DFT results

GaTi6C in No. 148, point defect N_i / r2SCAN / binding energy of an extra nitrogen atom to the host lattice: 3.10 eV / V(host + one N atom) − V(host): 4.4 Å^3 / change in total cell magnetisation on addition of one nitrogen atom: -6.88 μ_B
BaSrZnP2 in Cmc21 / r2SCAN+rVV10 / ΔEf: -1.12 eV atom⁻¹